crystal	space group	functional	remark	net magnetic moment μ [μ_B/atom]
MoTcO5	C2	r2SCAN+U	-	0.00
CdGa4O4	P2_1/c	DFT-r2SCAN	-	0.00
ScTi3Se6S2	P-3m1	r2SCAN+rVV10	-	0.00
BaYCuO3	Cmce	DFT-r2SCAN	-	0.00
AuAlSi2	P3m1	DFT-r2SCAN	-	0.00
LiTlBr4	I-4	r2SCAN+rVV10	-	0.00
Co2RhGa2	I4/mmm	r2SCAN+rVV10	the magnetic order is undecided	0.61
Y12Fe2Ni2GaPb	Immm	DFT-r2SCAN	-	0.00
Ti8Mn13Al3	C2/m	DFT-r2SCAN	-	0.07
CdGa2SnP4	I-4	DFT-r2SCAN	-	0.00
MnSnVO6	P2_1	r2SCAN+U+rVV10	the magnetic order is undecided	0.11
CaMnZnP2	P3m1	DFT-r2SCAN	-	0.00
zinc thiogallate	P-42m	DFT-r2SCAN	-	0.00
SrLaAl	P6_3/mmc	DFT-r2SCAN	-	0.00
CaPtAl2	Cmcm	DFT-r2SCAN	-	0.00
BaTiO	P4/nmm	DFT-r2SCAN	-	0.00